1. cubic K2SiF6 (Fm-3m), holes: HSE06 with spin–orbit coupling (remark: The holes are so heavy that they may hop rather than move in bands, which the calculation assumes) Seebeck coefficient at 900 K (doping 1e+18 per cm³) 910 μV/K, Seebeck coefficient at 900 K (doping 1e+19 per cm³) 712 μV/K, Seebeck coefficient at 900 K (doping 1e+20 per cm³) 514 μV/K, Seebeck coefficient at 900 K (doping 1e+21 per cm³) 314 μV/K
2. monoclinic F4GaH7N2 (C2/m), p-type transport: r2SCAN with spin–orbit coupling Seebeck coefficient at 900 K (doping 1e+18 per cm³) 806 μV/K, Seebeck coefficient at 900 K (doping 1e+19 per cm³) 607 μV/K, Seebeck coefficient at 900 K (doping 1e+20 per cm³) 408 μV/K, Seebeck coefficient at 900 K (doping 1e+21 per cm³) 206 μV/K
3. KNaMoO2F4 (P4/nmm), electrons: r2SCAN with spin–orbit coupling (remark: The electrons are so heavy that they may hop rather than move in bands, which the calculation assumes) Seebeck coefficient at 900 K (doping 1e+18 per cm³) -814 μV/K, Seebeck coefficient at 900 K (doping 1e+19 per cm³) -616 μV/K, Seebeck coefficient at 900 K (doping 1e+20 per cm³) -417 μV/K, Seebeck coefficient at 900 K (doping 1e+21 per cm³) -214 μV/K
4. RbTmS2 (R-3m), electrons: r2SCAN with spin–orbit coupling Seebeck coefficient at 900 K (doping 1e+18 per cm³) -673 μV/K, Seebeck coefficient at 900 K (doping 1e+19 per cm³) -475 μV/K, Seebeck coefficient at 900 K (doping 1e+20 per cm³) -280 μV/K, Seebeck coefficient at 900 K (doping 1e+21 per cm³) -113 μV/K
5. orthorhombic AsCdSbSn (I212121), p-type transport: HSE06 with spin–orbit coupling Seebeck coefficient at 900 K (doping 1e+18 per cm³) -52 μV/K, Seebeck coefficient at 900 K (doping 1e+19 per cm³) 66 μV/K, Seebeck coefficient at 900 K (doping 1e+20 per cm³) 186 μV/K, Seebeck coefficient at 900 K (doping 1e+21 per cm³) 82 μV/K
6. rhombohedral Bi2Te3 (dibismuth tritelluride) (R3m), n-type carriers: HSE06 with spin–orbit coupling Seebeck coefficient at 900 K (doping 1e+18 per cm³) -71 μV/K, Seebeck coefficient at 900 K (doping 1e+19 per cm³) -106 μV/K, Seebeck coefficient at 900 K (doping 1e+20 per cm³) -132 μV/K
7. orthorhombic GeO2 (germanium(IV) oxide) (Ama2), n-type carriers: r2SCAN with spin–orbit coupling Seebeck coefficient at 900 K (doping 1e+18 per cm³) -546 μV/K, Seebeck coefficient at 900 K (doping 1e+19 per cm³) -349 μV/K, Seebeck coefficient at 900 K (doping 1e+20 per cm³) -166 μV/K
8. BeF2 (P6222), electrons: r2SCAN with spin–orbit coupling Seebeck coefficient at 900 K (doping 1e+18 per cm³) -584 μV/K, Seebeck coefficient at 900 K (doping 1e+19 per cm³) -387 μV/K, Seebeck coefficient at 900 K (doping 1e+20 per cm³) -198 μV/K